Al₂BaIn₂ in Imm2, (001)-plane biaxial strain: +2.4%
functional: DFT (PBEsol)
calculated E_gap: 0.00 eV